HSE06 with spin-orbit coupling where it matters, over all directions gives BaO5Si2 (Cmce) a CBM effective mass of 0.45 m_e.
r2SCAN gives Cu2S (P43212) a modulus of elasticity in shear of 32 GPa and an E of 87 GPa.
r2SCAN predicts that Ca2Pt2Sb (Immm) has a volume of 22.4 A^3/atom.
the study of adsorption in HSE06+D4 (starting from r²SCAN's structures) predicts that the clinopyroxene CaGe2O6Zn(110) surface (C2/c) has a hydrogen adsorption energy E_ads at the HSE06-D4 level of 0.664 eV.
HSE06 predicts that GeO56V16Zr7 (R-3) has a calculated energy band gap of 4.03 eV.
r2SCAN predicts that Pt7Rh16Sc (Cm) has a formation enthalpy of -0.13 eV atom⁻¹.
r2SCAN gives Pd5AuBi2 (Pmma) a D_calc of 13.33 g/cm3, a ΔE vs. competing phases of 22 meV per atom, an energy of cohesion of 3.75 eV atom⁻¹ and a total density of states (TDOS) at E_F of 0.37 per eV per atom.
r2SCAN predicts that O16RhZn7 (P-1) has a D_calc of 5.79 g/cm3, a ΔE vs. competing phases of 293 meV per atom and an energy of cohesion of 3.34 eV atom⁻¹.
r2SCAN predicts that the LaPdSb2(102) surface (P4/nmm) has a γ_surf of 0.73 J/m².
DD-r²SCANH with spin-orbit coupling gives chalcopyrite AlCuSe2 a calculated energy band gap of 2.48 eV. In experiments on AlCuSe2 (I-42d), the band gap is 2.7 eV.
an optimally tuned hybrid with spin-orbit coupling predicts that Al7Ge8O28Sb (P1) has a calculated energy band gap of 6.01 eV.
HSE06 predicts that AsHgLiO4 (Cmcm) has a calculated E_g (direct) of 3.37 eV.
r²SCAN+rVV10 gives Sr2H3I (P-3m1) a modulus of elasticity in shear of 24 GPa and an E of 59 GPa.
HSE06+D3 predicts that Bi2MgS4 (R-3m) has a magnetization M of 0.00 μ_B/atom.
r2SCAN gives Mn3Pd5 (Cmmm) a minimum anti-site pair energy of 0.32 eV.
r2SCAN gives the (10-3) surface of Ti3VMo (P21/m) a work function Φ of 4.48 eV.
r²SCAN+rVV10 predicts that Zn2InGaO5 (P63/mmc) has a volume of 11.6 A^3/atom.
HSE06 gives alpha-P4S3 a calculated E_g (direct) of 3.36 eV.
HSE06 predicts that Ca6MoO8 (Fm-3m) has a calculated E_g (direct) of 1.87 eV and a calculated fundamental gap including spin–orbit effects of 1.79 eV.
r2SCAN gives Ti8V15O52(AsO4) (R3) a D_calc of 2.86 g/cm3, a ΔE vs. competing phases of 1 meV per atom and an energy of cohesion of 6.06 eV atom⁻¹.
r2SCAN predicts that CoFe6Ge (R3m) has a formation enthalpy of -0.08 eV atom⁻¹.
r2SCAN gives LaNiO6RuSr (Cm) a modulus of elasticity in shear of 58 GPa and an E of 156 GPa.
r2SCAN gives the (131) surface of Ti4Ta2C5 (C2/m) a work function Φ of 3.86 eV.
r²SCAN+U predicts that FeLiO2 (P41212) has a calculated energy band gap of 3.49 eV.